Simulation summary

* rhombohedral ordered Cd₀.₇₅Zn₀.₂₅S₀.₂₅Se₀.₇₅ (#160), point defect Va_Zn×, supercell size: 32 atoms, reference: pure elements: vdW-DF-cx (remark: doubtful: it includes the strain energy of another functional's geometry) formation enthalpy 3.6 eV
* zinc-blende HgS(1 1 0) surface, 16.6 Å thick film: PBEsol E_surf 0.2 J m⁻²
* tetragonal Ru₂Ti(0 0 1) surface (#141), 17.6 Å thick film: PBEsol average DOS within approximately ±0.2 eV of the Fermi level 1.240 states/eV per atom
* rhombohedral ordered MnS₀.₅Te₀.₅ (#160): PBE average DOS within approximately ±0.2 eV of the Fermi level 0.533 states/eV per atom, avg. Fermi velocity vF 1.783 10⁵ m/s, spin polarization near the Fermi level -48.77 %, highest spin moment of any atom 4.346 μB